{"formula": "monoclinic InGeF3", "sg": "Cm, No. 8", "xc": "HSE06", "computed E_g [eV]": 3.17}
{"formula": "C4H8CuO6", "sg": "P-1", "xc": "HSE06", "computed E_g [eV]": 4.17}